Calculated properties

the post-reaction adduct of the vapor-phase protonolysis Ti(N(CH3)2)4 + HI → Ti(N(CH3)2)3I + HN(CH3)2 (2S+1 = 1) was studied in ωB97M-V//ωB97X-D3(BJ) (remark: not checked against measurements), where its enthalpy at 298 K relative to the separated reactants equals -134.2 kJ/mol.

Within HSE, Pt on Si's site near the interface of SiO2 on Si0.75Ge0.25(001) strained to Si (3.4 Å into the Si0.75Ge0.25 from interface 1) (remark: one site in one model; shallow levels aren't counted) is found to have a stable charge with the Fermi level at the VBM of Si0.75Ge0.25 of 0.00 e and a stable charge with the Fermi level at the CBM of Si0.75Ge0.25 of -1 e.

Within LAK on r2SCAN geometries, an O atom (bonded to 1 In and 2 Ga at 1.83 to 2.21 Å) in amorphous InGaZnO_x (In/Ga/Zn molar ratio 1/4/1) (no defects, quench #4) (remark: such values missed their lab check; a learned potential made the glass) is found to have a quadrupole coupling C_Q of ¹⁷O of 5.11 MHz.

A Ga atom (neighbours O at 1.84, 1.84, 1.84 and 1.85 Å; nearest metal Zn at 2.98 Å; 3.2 Å from the defect) at interstitial H (charge +1; as a hydroxyl; nearest metals In at 2.7 Å, In at 2.8 Å, In at 3.0 Å, Ga at 3.2 Å and Ga at 3.3 Å) in low-density amorphous structure of InGaZnO4 at 5.53 grams per cubic centimetre was studied in r²SCAN (remark: not checked against measurements; a learned potential made the glass; includes a lasting rearrangement of the glass; without the cell's charged background, about 0.2 eV higher per unit of positive charge; with the core hole its sign may differ), where its initial-state Ga 1s binding-energy shift (relative to its element's mean in the defect-free film) equals 0.05 eV and its initial-state Ga 1s binding-energy shift (relative to the same atom without the defect) equals 0.52 eV.

A C atom (bonded to 3 H and C; one of 6 alike) of intact adsorbed Al(iPr)3 on hydroxylated α-cristobalite SiO2(101) (single silanols, 4.9 OH/nm²) (surface coverage 0.61 nm⁻²) was studied in r2SCAN ΔSCF on r2SCAN+rVV10 geometries (remark: not checked against measurements), where its core-level C 1s binding-energy shift (relative to C bonded to 3 H and C in gaseous Al(iPr)3, a mean over 6 such atoms) equals -1.05 eV, its initial-state part of the C 1s shift (relative to C bonded to 3 H and C in gaseous Al(iPr)3, a mean over 6 such atoms) equals -0.30 eV and its final-state (screening) part of the C 1s shift (relative to C bonded to 3 H and C in gaseous Al(iPr)3, a mean over 6 such atoms) equals -0.75 eV.

Within DD-r2SCAN, a substitutional aluminum impurity at the boron site in hexagonal BN (M_tot = 0 μ_B at q = 0, M_tot = 1 μ_B at q = -1) (remark: one charge is never the lowest (negative U); from an extrapolated curve; such values missed their lab check) is found to have a relaxation energy (charge -1, from the geometry of charge 0) of 1.38 eV.

Within HSE06+D3(BJ), an interstitial H atom close to the interface of amorphous HfO2 with single-layer MoS2 (0.5 Å into the amorphous HfO2 from interface 2, bonded to 1 O at charge +1, bonded to 1 S at charge -1, Fermi level at the VBM of monolayer MoS2, against H2 molecules) (remark: one site in one model; not checked against measurements) is found to have a formation energy (charge +1) of -2.83 eV and a formation energy (charge -1) of 3.15 eV.

A defect pair of nitrogen on a lattice site and the oxygen interstitial in diamond-cubic Ge (at the measured lattice, charge 0, spin 1/2, about C1 symmetry, nucleus: Ge with 4 Ge at 2.45 Å, 4.03 Å from the atom with the most spin, the lower in isotropic coupling's size of 2 such) was studied in PBEsol on HSE06 geometries, where its net spin on the atom (in its Voronoi cell) equals 0.034 electrons.

Within ωB97X-D3(BJ), the transition state of the gas-phase reaction Hf(CH3O)(MeCp)2(CH3) + cyclo[CH2SiH2CH2SiH2] → Hf(CH2SiH2CH2SiH2(cyclo[CHCHCHCHC(CH3)]))(CH3O)(MeCp)(CH3) (singlet path; second reactant: a molecular model of a carbosilane ring of two Si; surface modeled: a low-k organosilicate) (remark: another of the model's groups binds in the highest saddle, which may lie too low) is found to have a C-Si Mayer bond order (additional bond between the two reactants) of 0.23 and a total Hirshfeld charge on the first reactant's atoms of 0.04 e.

Within r2SCAN on HSE06 geometries, a defect pair of a substitutional iron impurity at the gallium site and a substitutional tin impurity at the gallium site in wurtzite GaN (charge 0, spin 2, about Cs symmetry, nucleus: Ga with 4 N at 1.90 to 1.97 Å, 3.2 Å from the atom with the most spin, mean of 2 alike) (remark: the isotropic part lacks core polarization; in a test radical the isotropic part was over 25% off the all-electron value) is found to have an isotropic ⁶⁹Ga hyperfine coupling a of 7.58 MHz and an axial ⁶⁹Ga hyperfine coupling b (A∥ = a + 2b) of 0.58 MHz.

C on Al's site next to Zn on Al's site in α-Al2O3 [R-3c] (charge +2, spin 1, about C1 symmetry, nucleus: Zn with 5 O at 1.92 to 2.12 Å, part of the defect, 1.96 Å from the atom with the most spin) was studied in r2SCAN on HSE06 geometries, where its net spin on the atom (in its Voronoi cell) equals 0.046 electrons.

Within LAK on r2SCAN geometries, Zn-doped AlAs (F-43m, 6.25% of Al sites substituted, 1.4×10²¹ cm⁻³) (periodic neutral impurities, r2SCAN lattice of the undoped host, spin-orbit coupling neglected) (remark: not checked against measurements) is found to have a band velocity relative to the undoped band's (corrected for the array's band folding, at the Fermi surface) of 1.01, a spectral weight kept by the unfolded band (at the Fermi surface) of 74 %, a share of the band on Zn (at the Fermi surface) of 6.8 % and a share of the band on the replaced atom before doping (at the Fermi surface) of 1.2 %.